First-principles data

ScGeO (100) surface [P4/nmm] by r2SCAN meta-GGA -> work function 3.78 eV